Computed values

When Al(CH3CH(CH2)CH3)2Cp adsorbed on Al/Cu-terminated η2-CuAl(001) (axes b < c < a) is calculated with optB88-vdW//rev-vdW-DF2 (remark: the same calculation in rev-vdW-DF2 missed its lab check; an adsorbate's ring lies on the surface, and has nearly left its metal), the energy of formation from gaseous Al(CH3CH(CH2)CH3)2Cp is -1.94 eV and the formation energy with Al(s), CH4(g) and H2(g) as reference states is 8.72 eV.
When Ir(C2H4)2Cp adsorbed on Ir(211) precovered with 5.5 H per nm² (1.82 nm² cell) is calculated with r2SCAN+rVV10//rev-vdW-DF2 (remark: the same calculation in rev-vdW-DF2 missed its lab check on clean surfaces), the formation energy (against Ir(C2H4)2Cp(g)) is -3.78 eV and the adsorption energy relative to that on the clean surface (positive = destabilized) is 1.84 eV.
When near-interface H interstitial in the o-HfO2(100)/a-SiO2 stack (1.0 Å into the amorphous SiO2 from interface 2, bonded to 1 O at charge +1, bonded to 1 Hf + 1 Si at charge -1, Fermi level at the VBM of orthorhombic HfO2, against H2 molecules) is calculated with HISS (remark: one site in one model; the H stays a proton, with its electrons on the stack's own atoms; not checked against measurements), the formation energy for a defect charge of 0 is 1.08 eV.
We ran HISS on C interstitial defect in the vicinity of the nitrided SiO2/4H-SiC{0001} polar-face interface (5.9 Å into the 4H-SiC from interface 1, the Si face, (0001), of 4H-SiC against nitrided SiO2, bonded to 1 C + 2 Si at charge +2, bonded to 1 C + 3 Si at charge -2, Fermi level at the VBM of 4H-SiC, against graphite) (remark: one site in one model; not checked against measurements) and found that its formation energy for a defect charge of +2 is 3.66 eV, its formation energy for a defect charge of +1 is 4.75 eV and its formation energy for a defect charge of 0 is 6.57 eV.
We ran optB88-vdW//rev-vdW-DF2 on AlH(CH3) adsorbed on Al-terminated θ-CuAl2(001) precovered with 1.1 iPr-amd per nm² (1.83 nm² cell, iPr-amd: N,N'-diisopropylacetamidinate) (remark: the same calculation in rev-vdW-DF2 missed its lab check on clean surfaces) and found that its E_form (ref. Al(s), CH4(g)) is -0.09 eV.
We ran r2SCAN on O_i in a melt-quenched a-InGaZnO4 model, dT/dt = -270 K/ps during the quench (at a site where it rests at charge 0 as a peroxide ion, with O bonded to Zn at 2.01 Å, Zn at 2.05 Å, In at 2.34 Å, and O bonded to Zn at 2.06 Å, Ga at 2.14 Å, Fermi level at the conduction band minimum, against ½O2) (remark: a learned potential made the glass; not checked against measurements, and a related check on crystals missed; a single hole may be bound too weakly; one site in one model; a lower form of another sort isn't counted) and found that its energy of formation for charge state -1 is 0.28 eV.
We ran RPBE//rev-vdW-DF2 on Ni(cyclo[CCHCHCHCH])(NO) on the Al-terminated NiAl(100) surface (remark: the same calculation in rev-vdW-DF2 missed its lab check; an adsorbate's ring lies on the surface, and has nearly left its metal; some starts fell apart, so it may be short-lived) and found that its formation energy referenced to solid Ni and gas-phase CH4, NH3, H2O and H2 is 7.61 eV.
We ran r2SCAN+rVV10//rev-vdW-DF2 on Zr(cyclo[CCHCHCHCH]) adsorbed on Al-terminated D023-ZrAl3(110) (remark: the same calculation in rev-vdW-DF2 missed its lab check) and found that its formation energy with Zr(s), CH4(g) and H2(g) as reference states is 4.87 eV.
When atomic Si adsorbed on Si-terminated MnP-type RhSi(011) (axes b < a < c) precovered with 13.9 F per nm² (simulation cell of 1.58 nm² in the surface plane) is calculated with RPBE//rev-vdW-DF2 (remark: the same calculation in rev-vdW-DF2 missed its lab check on clean surfaces; the surface itself rearranges; the layer rearranges into a lower form than its reference; the layer has a lower arrangement that the search missed; the search may have missed a lower arrangement of the layer; may include a further rebuilding of the surface; the layer is metastable), the reaction energy of formation from gaseous SiH4 and gaseous H2 is 0.01 eV and the adsorption energy relative to that on the clean surface (positive = destabilized) is 0.37 eV.
We ran r2SCAN on an Al vacancy near the interface of SiO2 on polar Al0.25Ga0.75N surfaces (5.9 Å into the Al0.25Ga0.75N from interface 1, the metal face, (0001), of Al0.25Ga0.75N against SiO2, at a site bonded to 4 N, Fermi level at the VBM of Al0.25Ga0.75N, against fcc Al) (remark: one site in one model; not converged with the cell's size; an unsure charge correction; not checked against measurements) and found that its formation energy for a defect charge of -2 is 10.86 eV and its formation energy for a defect charge of -3 is 12.52 eV.
We ran r2SCAN on interstitial O near the interface of HfO2 on Si(001) (7.1 Å into the amorphous HfO2 from interface 2, the lower (001) face of Si against HfO2, bonded to 2 Hf + 1 O at charge 0, bonded to 3 Hf at charge -2, Fermi level at the VBM of Si, against O2 molecules) (remark: one site in one model; includes a wider rearrangement of the stack; not converged with the cell's size; its depth differs with its charge; not checked against measurements) and found that its formation energy for a defect charge of -2 is -1.85 eV.
We ran optB88-vdW//rev-vdW-DF2 on SiICH3* on TiSi2(131) (C54 phase, Si/Ti termination, cell with a < b < c) (remark: the same calculation in rev-vdW-DF2 missed its lab check) and found that its ΔE_f [CH4(g)/SiH4(g)/HI(g)/H2(g) reference] is -1.96 eV.